Computed values

crystal, system, theory, remark, energy of reaction per attached molecule starting from the unfunctionalised substrate and the gas (negative if downhill) [eV], bare-substrate work function [eV]
clean Cu(100), "ordered monolayer of the phosphonic acid C10H6F17O3P (R-PO(OH)2 → RPO3* + H2, R = 1H,1H,2H,2H-perfluorodecyl), packing density 2.25 molecules/nm², 1 per supercell", BEEF-vdW on rev-vdW-DF2 geometries, not checked against measurements, -1.69, 4.73